crystal & space group & case & functional & result \\
\hline
YPt$_{2}$Cu & I4/mmm & - & BEEF-vdW & min. optical phonon freq. at Γ (imag. as negative) 95.42 1/cm \\
ordered InAs$_{0.25}$P$_{0.75}$ & Pm$\bar{3}$m & - & HSE06 & min. optical phonon freq. at Γ (imag. as negative) 45.59 1/cm \\
NaAgCdSiTe$_{4}$ & I$\bar{4}$ & - & HISS & min. optical phonon freq. at Γ (imag. as negative) 26.00 1/cm \\
LaBi$_{2}$O$_{4}$Br & P4/mmm & uniaxial strain ∥ [100]: +0.8% & r2SCAN & min. optical phonon freq. at Γ (imag. as negative) 51.77 1/cm; mean clamped-ion dielectric constant 5.470; directionally averaged long-wavelength refractive index 2.339 \\